DFT results

transition-state theory on HSE06-D3(BJ)//r2SCAN+rVV10 with a CCSD(T) cluster correction gives the reaction Si-H* + SiH4 → Si-SiH3* + H2 (ligand exchange on a hydrogen-ended surface) on H/Si(100)-(2×1) with one H at each end of every dimer (periodic cell with a 1.18 nm² cross section) (remark: not checked against measurements) a log10(k/s⁻¹) from the adsorbed state at 300 °C of -13.3 and a log10(k/s⁻¹) from the adsorbed state at 400 °C of -9.6.
transition-state theory on ωB97M-V//r2SCAN+rVV10 gives the reaction O-AlMe(OiPr)* + H2O + H2O → O-Al(OH)(OiPr)* + CH4 + H2O (co-reactant's ligand exchange; following O-H* + AlMe2(OiPr) → O-AlMe(OiPr)* + CH4; the grafted Al is bonded to one O and one OH of the surface) on α-cristobalite SiO2(101) with 4.9 single silanols per nm² (1.63 nm² cell) (remark: r2SCAN+rVV10 missed its lab check on barriers) a log10(k/s⁻¹) from the adsorbed state at 100 °C of -3.8, a log10(k/s⁻¹) from the adsorbed state at 200 °C of -0.4, a log10(k/s⁻¹) from the adsorbed state at 300 °C of 1.8 and a log10(k/s⁻¹) from the adsorbed state at 400 °C of 3.3.
transition-state theory on RPBE//r2SCAN+rVV10 predicts that the reaction NH3(g) → NH2* + H* (dissociative adsorption) at the two atoms of one dimer (bare Ge and bare Ge) on clean Si(001) 2×1 (2.36 nm² slab cell) (remark: r2SCAN+rVV10 missed its lab check on barriers; the adsorbed state is at another site) has a log10(k/s⁻¹) from the adsorbed state at 400 °C of 1.1, a log10(k/s⁻¹) from the adsorbed state at 600 °C of 3.8, a log10(k/s⁻¹) from the adsorbed state at 800 °C of 5.5 and a log10(k/s⁻¹) from the adsorbed state at 1000 °C of 6.6.